Simulation summary

Q: What does rev-vdW-DF2 give for monoclinic CrPTe₃ (No. 12) (-2% biaxial strain in the (001) plane)?
A: The mean atomic volume is 26.4 A^3/atom.